DFT results

Q: What does r2SCAN meta-GGA give for BaCa2O5Pt [Immm] (remark: has imaginary modes)?
A: The high-frequency dielectric constant ε∞ is 4.81, the index of refraction (n) is 2.19, the n_max − n_min is 0.133, the reflectance R (hν < Eg) is 0.140, the clamped-ion polarisability is 16.9 Å³ per formula unit and the highest LO frequency of the IR-active modes is 818 cm⁻¹.

Task: estimate the HSE06 hybrid DFT result for B4CuLu2O10 [P21/c].
Answer: high-frequency dielectric constant ε∞ 3.48, index of refraction (n) 1.87, n_max − n_min 0.053, reflectance R (hν < Eg) 0.091 and clamped-ion polarisability 16.2 Å³ per formula unit

Task: estimate the HSE06 hybrid DFT result for gamma-sodium aluminate.
Answer: high-frequency dielectric constant ε∞ 2.41, index of refraction (n) 1.55, n_max − n_min 0.012, reflectance R (hν < Eg) 0.047 and clamped-ion polarisability 3.80 Å³ per formula unit
Measurements on NaAlO2 (Pna21) find a refractive index of 1.566 (at 589 nm).

Task: estimate the HSE06 hybrid DFT result for CuF6Te [P-1].
Answer: high-frequency dielectric constant ε∞ 2.80, index of refraction (n) 1.67, n_max − n_min 0.115, reflectance R (hν < Eg) 0.063 and clamped-ion polarisability 10.3 Å³ per formula unit

Task: estimate the PBEsol+U result for quadruple perovskite CaCu3Mn4O12.
Answer: high-frequency dielectric constant ε∞ 12.1, ε_ion 18.0, index of refraction (n) 3.49, n_max − n_min 0.000, reflectance R (hν < Eg) 0.307 and clamped-ion polarisability 35.2 Å³ per formula unit

Task: estimate the HSE06 hybrid DFT result for strontium fluorapatite [P63/m].
Answer: high-frequency dielectric constant ε∞ 2.62, index of refraction (n) 1.62, n_max − n_min 0.005, reflectance R (hν < Eg) 0.056 and clamped-ion polarisability 25.0 Å³ per formula unit
Measurements on it find a refractive index of 1.63 (hexagonal, single crystal, average index).

Q: What does r2SCAN meta-GGA give for CsB3H8 [Cmcm]?
A: The high-frequency dielectric constant ε∞ is 2.50, the index of refraction (n) is 1.58, the n_max − n_min is 0.048, the reflectance R (hν < Eg) is 0.051, the clamped-ion polarisability is 11.1 Å³ per formula unit and the highest LO frequency of the IR-active modes is 2567 cm⁻¹.

Q: What does HSE06 hybrid DFT give for Aurivillius Bi2FNbO5 [Pca21]?
A: The high-frequency dielectric constant ε∞ is 5.20, the index of refraction (n) is 2.28, the n_max − n_min is 0.177, the reflectance R (hν < Eg) is 0.152 and the clamped-ion polarisability is 17.1 Å³ per formula unit.

Task: estimate the r2SCAN meta-GGA result for CaSnTeO6 [P312].
Answer: high-frequency dielectric constant ε∞ 3.35, ε_ion 5.61, index of refraction (n) 1.83, n_max − n_min 0.174, reflectance R (hν < Eg) 0.086 and clamped-ion polarisability 12.7 Å³ per formula unit

Task: estimate the r2SCAN meta-GGA result for silver(I) arsenate [R3c].
Answer: high-frequency dielectric constant ε∞ 4.90, ε_ion 11.9, index of refraction (n) 2.21, n_max − n_min 0.023, reflectance R (hν < Eg) 0.143 and clamped-ion polarisability 15.6 Å³ per formula unit

Q: What does HSE06 hybrid DFT give for potassium pentasulfide [P212121]?
A: The high-frequency dielectric constant ε∞ is 3.93, the index of refraction (n) is 1.98, the n_max − n_min is 0.120, the reflectance R (hν < Eg) is 0.108 and the clamped-ion polarisability is 21.0 Å³ per formula unit.

Q: What does r2SCAN meta-GGA give for BaF4Pd [I4/mcm]?
A: The high-frequency dielectric constant ε∞ is 2.62, the ε_ion is 3.63, the index of refraction (n) is 1.62, the n_max − n_min is 0.038, the reflectance R (hν < Eg) is 0.056 and the clamped-ion polarisability is 8.70 Å³ per formula unit.

Task: estimate the r2SCAN meta-GGA result for F15ScZr3 [R-3c].
Answer: high-frequency dielectric constant ε∞ 2.66, ε_ion 7.74, index of refraction (n) 1.63, n_max − n_min 0.001, reflectance R (hν < Eg) 0.057 and clamped-ion polarisability 19.8 Å³ per formula unit

Q: What does r2SCAN meta-GGA give for Ca3O6Se [R-3]?
A: The high-frequency dielectric constant ε∞ is 3.35, the ε_ion is 6.11, the index of refraction (n) is 1.83, the n_max − n_min is 0.026, the reflectance R (hν < Eg) is 0.086 and the clamped-ion polarisability is 13.7 Å³ per formula unit.

Task: estimate the HSE06 hybrid DFT result for Ca2IrO6Zn [C2/m].
Answer: high-frequency dielectric constant ε∞ 5.82, index of refraction (n) 2.41, n_max − n_min 0.059, reflectance R (hν < Eg) 0.171 and clamped-ion polarisability 17.1 Å³ per formula unit

Q: What does r2SCAN and r2SCAN+rVV10 give for I-copper tungsten sulfide?
A: The high-frequency dielectric constant ε∞ is 6.31, the ε_ion is 0.35, the index of refraction (n) is 2.51, the n_max − n_min is 0.448, the reflectance R (hν < Eg) is 0.185 and the clamped-ion polarisability is 22.4 Å³ per formula unit.